r2SCAN+rVV10 run on amorphous Si3N4, surface groups: 4.3 NH2/nm² + 4.3 NH/nm², inhibitor layer of iodoethane (bound by EtI + H* → C2H5* + HI), 1.16 nm² supercell (remark: this method missed its lab check on layers' densities and losses; one patch of a glass that a learned potential made; the slab has a lower form; this layer may not form) finished: mean reaction energy of the molecules added between 0 and 0.9 per nm² = 0.18 eV, mean reaction energy of the molecules added between 0.9 and 1.7 per nm² = 0.23 eV, mean reaction energy of the molecules added between 1.7 and 2.6 per nm² = 0.26 eV, mean reaction energy of the molecules added between 2.6 and 3.4 per nm² = 0.22 eV, mean reaction energy of the molecules added between 3.4 and 4.3 per nm² = 0.17 eV
r2SCAN+rVV10 run on bare W(110) slab, inhibitor layer of ethanethiol (bound by EtSH → C2H5S* + ½ H2), 1.48 nm² supercell (remark: this method missed its lab check on layers' densities and losses) finished: mean reaction energy of the molecules added between 0 and 0.7 per nm² = -2.71 eV, mean reaction energy of the molecules added between 0.7 and 1.3 per nm² = -2.73 eV, mean reaction energy of the molecules added between 1.3 and 2 per nm² = -2.67 eV, mean reaction energy of the molecules added between 2 and 2.7 per nm² = -2.67 eV, mean reaction energy of the molecules added between 2.7 and 4 per nm² = -2.51 eV, mean reaction energy of the molecules added between 4 and 4.7 per nm² = -2.30 eV
BEEF-vdW on rev-vdW-DF2 geometries run on (-111) face of bare monoclinic ZrO2, ordered monolayer of the thiol C11H24S (R-SH → RS* + H*, R = undecyl, H* on a surface anion) (remark: not checked against measurements; a small difference, which magnifies errors; at one density or more, protons moved, so the layer isn't quite the equation's product) finished: reaction energy ΔEr per molecule inserted into the monolayer (from 2.25 to 4.51 molecules/nm², negative if downhill) = -0.8 eV
optB88-vdW//r2SCAN+rVV10 run on bare Ru(0001) slab, inhibitor layer of butyl(dimethylamino)dimethylsilane (bound by SiMe2(nBu)(NMe2) → SiC8H20N* + ½ H2), 1.57 nm² supercell (remark: r2SCAN+rVV10 missed its lab check on layers' densities and losses) finished: mean reaction energy of the molecules added between 0 and 0.6 per nm² = -1.58 eV, mean reaction energy of the molecules added between 0.6 and 1.3 per nm² = -1.42 eV, mean reaction energy of the molecules added between 1.3 and 1.9 per nm² = -0.85 eV, mean reaction energy of the molecules added between 1.9 and 2.5 per nm² = 0.03 eV
r2SCAN+rVV10 on rev-vdW-DF2 geometries run on unfunctionalized Cu2O(111), ordered monolayer of the alcohol C4H10O (R-OH → RO* + H*, R = butyl, H* on a surface anion) (remark: not checked against measurements; a non-stoichiometric surface may be more stable; a small difference, which magnifies errors; at one density or more, not every molecule is bonded to the surface; at one density or more, protons moved, so the layer isn't quite the equation's product; at one density or more, includes a rearrangement of the surface) finished: reaction energy ΔEr per molecule inserted into the monolayer (from 3.23 to 4.84 molecules/nm², negative if downhill) = -1.0 eV
rev-vdW-DF2 run on (001) face of bare monoclinic HfO2, ordered monolayer of the carboxylic acid C7H6O2 (R-COOH → RCOO* + H*, R = phenyl, H* on a surface anion) (remark: not checked against measurements; a small difference, which magnifies errors; at one density or more, includes a rearrangement of the surface) finished: reaction energy ΔEr per molecule inserted into the monolayer (from 2.53 to 3.79 molecules/nm², negative if downhill) = -2.3 eV
RPBE//r2SCAN+rVV10 run on bare Cu(111) slab, inhibitor layer of trimethoxy(propyl)silane (bound by Si(nPr)(OMe)3 → SiC6H15O3* + ½ H2), 1.48 nm² supercell (remark: r2SCAN+rVV10 missed its lab check on layers' densities and losses; the full layer is bonded otherwise than a lone molecule; the full layer is unfavourable at 200 °C and 100 Pa; this layer may not form) finished: mean reaction energy of the molecules added between 1.3 and 2 per nm² = 2.82 eV, mean reaction energy of the molecules added between 2 and 2.7 per nm² = 4.76 eV
optB88-vdW//r2SCAN+rVV10 run on Ru(0001) surface covered by disordered RuO2 with 3.8 OH/nm² (Ru native-oxide model), inhibitor layer of acetic acid (bound by AcOH + OH* → C2H3O2* + H2O), 1.57 nm² supercell (remark: r2SCAN+rVV10 missed its lab check on layers' densities and losses; its electronic state is in doubt; one patch of a glass that a learned potential made; sensitive to the site) finished: mean reaction energy of the molecules added between 0 and 0.6 per nm² = -1.07 eV, mean reaction energy of the molecules added between 0.6 and 1.3 per nm² = -0.52 eV, mean reaction energy of the molecules added between 1.3 and 1.9 per nm² = -0.32 eV, mean reaction energy of the molecules added between 1.9 and 2.5 per nm² = -0.48 eV, mean reaction energy of the molecules added between 2.5 and 3.2 per nm² = -0.25 eV, mean reaction energy of the molecules added between 3.2 and 3.8 per nm² = -0.19 eV
HSE06-D3(BJ)//r2SCAN+rVV10 run on amorphous SiO2 surface with an OH density of 4.1 nm⁻², inhibitor layer of hexafluoroacetylacetone (enol) (bound by Hhfac + OH* → C5HO2F6* + H2O), 1.45 nm² supercell (remark: r2SCAN+rVV10 missed its lab check on layers' densities and losses; one patch of a glass that a learned potential made; the slab has a lower form; this layer may not form) finished: mean reaction energy of the molecules added between 0 and 0.7 per nm² = 0.01 eV, mean reaction energy of the molecules added between 0.7 and 1.4 per nm² = 0.45 eV, mean reaction energy of the molecules added between 1.4 and 2.1 per nm² = 0.30 eV
rev-vdW-DF2 run on TiO2(101) (anatase, clean surface), ordered monolayer of the sulfonic acid C12H26O3S (R-SO3H → RSO3* + H*, R = dodecyl, H* on a surface anion) (remark: not checked against measurements; a small difference, which magnifies errors) finished: reaction energy ΔEr per molecule inserted into the monolayer (from 2.58 to 3.45 molecules/nm², negative if downhill) = -2.2 eV, reaction energy ΔEr per molecule inserted into the monolayer (from 3.45 to 5.17 molecules/nm², negative if downhill) = -1.9 eV
r2SCAN+rVV10 run on bare Mo(110) slab, inhibitor layer of trimethoxy(propyl)silane (bound by Si(nPr)(OMe)3 → SiC5H13O2* + CH2O* + ½ H2), 1.54 nm² supercell (remark: this method missed its lab check on layers' densities and losses; the first product reacted further) finished: mean reaction energy of the molecules added between 0 and 0.7 per nm² = -2.90 eV, mean reaction energy of the molecules added between 0.7 and 1.3 per nm² = -2.62 eV, mean reaction energy of the molecules added between 1.3 and 2 per nm² = -1.43 eV
rev-vdW-DF2//r2SCAN+rVV10 run on AlN(0001) with 75% of the surface Al atoms bearing NH2 and 25% bearing NH3, inhibitor layer of butylphosphonic acid (bound by BuPO3H2 → PC4H10O3* + H*), 1.00 nm² supercell (remark: r2SCAN+rVV10 missed its lab check on layers' densities and losses; the polar slab has an unscreened field; this layer may not form) finished: mean reaction energy of the molecules added between 0 and 1 per nm² = -1.46 eV, mean reaction energy of the molecules added between 1 and 2 per nm² = -1.72 eV, mean reaction energy of the molecules added between 2 and 3 per nm² = -1.42 eV, mean reaction energy of the molecules added between 3 and 4 per nm² = -1.51 eV, mean reaction energy of the molecules added between 4 and 5 per nm² = -0.35 eV
optB88-vdW//r2SCAN+rVV10 run on amorphous Al2O3 with 7.2 OH per nm², inhibitor layer of butylamine (bound by BuNH2 + OH* → C4H10N* + H2O), 1.11 nm² cell (remark: r2SCAN+rVV10 missed its lab check on layers' densities and losses; one patch of a glass that a learned potential made; some protons have moved; the slab has a lower form) finished: mean reaction energy of the molecules added between 0 and 0.9 per nm² = -0.12 eV, mean reaction energy of the molecules added between 0.9 and 1.8 per nm² = -0.44 eV, mean reaction energy of the molecules added between 1.8 and 2.7 per nm² = 0.13 eV
RPBE//r2SCAN+rVV10 run on clean TiN (100) facet, inhibitor layer of HCOOH (bound by HCOOH → CHO2* + ½ H2), 1.78 nm² supercell (remark: r2SCAN+rVV10 missed its lab check on layers' densities and losses; its electronic state is in doubt) finished: mean reaction energy of the molecules added between 3.9 and 4.5 per nm² = -1.36 eV, mean reaction energy of the molecules added between 4.5 and 5 per nm² = -1.23 eV, mean reaction energy of the molecules added between 5 and 5.6 per nm² = -1.00 eV, mean reaction energy of the molecules added between 5.6 and 6.2 per nm² = 0.58 eV
r2SCAN+rVV10 run on amorphous Ta2O5 with 4.7 OH per nm², inhibitor layer of butanethiol (bound by BuSH + OH* → C4H9S* + H2O), 1.27 nm² cell (remark: this method missed its lab check on layers' densities and losses; one patch of a glass that a learned potential made; the slab has a lower form) finished: mean reaction energy of the molecules added between 0 and 0.8 per nm² = -0.20 eV, mean reaction energy of the molecules added between 0.8 and 1.6 per nm² = -0.08 eV, mean reaction energy of the molecules added between 1.6 and 2.4 per nm² = 0.11 eV
optB88-vdW//r2SCAN+rVV10 run on Si(100)-(2×1):OH,H (one pair per dimer, OH confined to one side of the dimer row), inhibitor layer of aniline (bound by aniline → C6H6N* + H*, opening a bond of the surface), 1.18 nm² supercell (remark: r2SCAN+rVV10 missed its lab check on layers' densities and losses; this layer may not form) finished: mean reaction energy of the molecules added between 0 and 0.8 per nm² = -0.94 eV, mean reaction energy of the molecules added between 0.8 and 1.7 per nm² = -1.15 eV, mean reaction energy of the molecules added between 1.7 and 2.5 per nm² = -0.77 eV, mean reaction energy of the molecules added between 2.5 and 3.4 per nm² = 0.20 eV